Calculated properties

Calculations on Zr2PdPt9 (space group P4/mmm) with r2SCAN meta-GGA yield an absorption cross section per unit volume of a small sphere in water from 400 to 700 nm of 11 μm²/μm³ and an absorption cross section per unit volume of a small sphere in water from 700 to 1350 nm of 3.8 μm²/μm³.

With r2SCAN meta-GGA, we obtain for As₄Ba₂PdPt₃ (space group P-4m2, No. 115) an absorption cross section per unit volume of a small sphere in water from 400 to 700 nm of 24 μm²/μm³ and an absorption cross section per unit volume of a small sphere in water from 700 to 1350 nm of 7.2 μm²/μm³.

Calculations on Ca₂Ga₁₂Pt (space group P4/mmm, No. 123) with r2SCAN meta-GGA yield an absorption cross section per unit volume of a small sphere in water from 400 to 700 nm of 11 μm²/μm³ and an absorption cross section per unit volume of a small sphere in water from 700 to 1350 nm of 4.5 μm²/μm³.

Calculations on Cu₂Ge₂Mg₂Sr (space group R-3m, No. 166) with r2SCAN meta-GGA yield an absorption cross section per unit volume of a small sphere in water from 400 to 700 nm of 9.2 μm²/μm³ and an absorption cross section per unit volume of a small sphere in water from 700 to 1350 nm of 5.5 μm²/μm³.

Calculations on Co₂Fe₅ (space group I4/mmm, No. 139) with r2SCAN meta-GGA yield an absorption cross section per unit volume of a small sphere in water from 400 to 700 nm of 15 μm²/μm³ and an absorption cross section per unit volume of a small sphere in water from 700 to 1350 nm of 5.4 μm²/μm³.

With r2SCAN meta-GGA, we obtain for Ba₂GePd₄Sn₃ (space group P-4m2, No. 115) an absorption cross section per unit volume of a small sphere in water from 400 to 700 nm of 35 μm²/μm³ and an absorption cross section per unit volume of a small sphere in water from 700 to 1350 nm of 4.8 μm²/μm³.

Calculations on InSTl (space group P2₁/m, No. 11) with r2SCAN+rVV10 yield an absorption cross section per unit volume of a small sphere in water from 400 to 700 nm of 12 μm²/μm³ and an absorption cross section per unit volume of a small sphere in water from 700 to 1350 nm of 3.3 μm²/μm³.

Calculations on In₄Pd₁₅Zr (space group P4/mmm, No. 123) with r2SCAN meta-GGA yield an absorption cross section per unit volume of a small sphere in water from 400 to 700 nm of 14 μm²/μm³ and an absorption cross section per unit volume of a small sphere in water from 700 to 1350 nm of 4.3 μm²/μm³.

Calculations on Ba₂In₄IrRh (space group Amm2, No. 38) with r2SCAN meta-GGA yield an absorption cross section per unit volume of a small sphere in water from 400 to 700 nm of 21 μm²/μm³ and an absorption cross section per unit volume of a small sphere in water from 700 to 1350 nm of 6.4 μm²/μm³.

Calculations on ordered Ba₀.₅Sr₀.₅As₃ (space group Cm, No. 8) with r2SCAN+rVV10 yield an absorption cross section per unit volume of a small sphere in water from 400 to 700 nm of 7.3 μm²/μm³ and an absorption cross section per unit volume of a small sphere in water from 700 to 1350 nm of 2.2 μm²/μm³.

With r2SCAN meta-GGA, we obtain for Ni₉Ti₂Zn (space group P4/mmm, No. 123) an absorption cross section per unit volume of a small sphere in water from 400 to 700 nm of 9.2 μm²/μm³ and an absorption cross section per unit volume of a small sphere in water from 700 to 1350 nm of 2.0 μm²/μm³.

Calculations on Ru₆Sc₅W (space group Cmmm, No. 65) with r2SCAN meta-GGA yield an absorption cross section per unit volume of a small sphere in water from 400 to 700 nm of 11 μm²/μm³ and an absorption cross section per unit volume of a small sphere in water from 700 to 1350 nm of 6.6 μm²/μm³.

Calculations on Ba₃O₉ScTa₂ (space group P-3m1, No. 164) with r2SCAN meta-GGA yield an absorption cross section per unit volume of a small sphere in water from 400 to 700 nm of 1.7 μm²/μm³ and an absorption cross section per unit volume of a small sphere in water from 700 to 1350 nm of 23 μm²/μm³.

With r2SCAN+rVV10, we obtain for Mo₃S₆Se₂Ta (space group Pmm2, No. 25) an absorption cross section per unit volume of a small sphere in water from 400 to 700 nm of 4.9 μm²/μm³ and an absorption cross section per unit volume of a small sphere in water from 700 to 1350 nm of 1.0 μm²/μm³.

With r2SCAN meta-GGA, we obtain for Al₄H₁₁Th₈ (space group P-42m, No. 111) an absorption cross section per unit volume of a small sphere in water from 400 to 700 nm of 20 μm²/μm³ and an absorption cross section per unit volume of a small sphere in water from 700 to 1350 nm of 4.5 μm²/μm³.

Calculations on Mg3RhBi (space group Pmma) with r2SCAN meta-GGA yield an absorption cross section per unit volume of a small sphere in water from 400 to 700 nm of 16 μm²/μm³ and an absorption cross section per unit volume of a small sphere in water from 700 to 1350 nm of 6.3 μm²/μm³.

With r2SCAN meta-GGA, we obtain for AgBa₂Pd₆Sb (space group C2/m, No. 12) an absorption cross section per unit volume of a small sphere in water from 400 to 700 nm of 19 μm²/μm³ and an absorption cross section per unit volume of a small sphere in water from 700 to 1350 nm of 5.5 μm²/μm³.

Calculations on Mg₃Pt₂Sr (space group C2/m, No. 12) with r2SCAN meta-GGA yield an absorption cross section per unit volume of a small sphere in water from 400 to 700 nm of 28 μm²/μm³ and an absorption cross section per unit volume of a small sphere in water from 700 to 1350 nm of 4.8 μm²/μm³.

With r2SCAN meta-GGA, we obtain for CaRh₄Si₃ (space group P4/mmm, No. 123) an absorption cross section per unit volume of a small sphere in water from 400 to 700 nm of 19 μm²/μm³ and an absorption cross section per unit volume of a small sphere in water from 700 to 1350 nm of 6.6 μm²/μm³.

Calculations on Ca2Cu3AgAl4 (space group P-4m2) with r2SCAN meta-GGA yield an absorption cross section per unit volume of a small sphere in water from 400 to 700 nm of 30 μm²/μm³ and an absorption cross section per unit volume of a small sphere in water from 700 to 1350 nm of 3.4 μm²/μm³.

Calculations on Sr2ScPd4Ge3 (space group P-4m2) with r2SCAN meta-GGA yield an absorption cross section per unit volume of a small sphere in water from 400 to 700 nm of 24 μm²/μm³ and an absorption cross section per unit volume of a small sphere in water from 700 to 1350 nm of 8.2 μm²/μm³.

Calculations on Au₂CuHf₃Zn₃ (space group P-62m, No. 189) with r2SCAN meta-GGA yield an absorption cross section per unit volume of a small sphere in water from 400 to 700 nm of 15 μm²/μm³ and an absorption cross section per unit volume of a small sphere in water from 700 to 1350 nm of 3.6 μm²/μm³.

With r2SCAN meta-GGA, we obtain for AgPd (space group C2/m, No. 12) an absorption cross section per unit volume of a small sphere in water from 400 to 700 nm of 20 μm²/μm³ and an absorption cross section per unit volume of a small sphere in water from 700 to 1350 nm of 5.6 μm²/μm³.

Calculations on Ag₂Ba₃Zn₄ (space group C2/m, No. 12) with r2SCAN meta-GGA yield an absorption cross section per unit volume of a small sphere in water from 400 to 700 nm of 39 μm²/μm³ and an absorption cross section per unit volume of a small sphere in water from 700 to 1350 nm of 5.6 μm²/μm³.